DFT-r2SCAN run on ZnGa5O8 [F-43m, No. 216] finished: mean Bader basin volume (Zn) = 11.1 Å³, mean Bader basin volume (Ga) = 8.0 Å³, mean Bader basin volume (O) = 12.1 Å³